Task: estimate the LDA result for neutral Zr on the Zn site in Sc2ZrZn (P4/mmm, no. 123) (relative to the pure elements, supercell of 32 atoms) (remark: doubtful: it includes the strain energy of another functional's geometry).
Answer: formation energy E_f 1.90 eV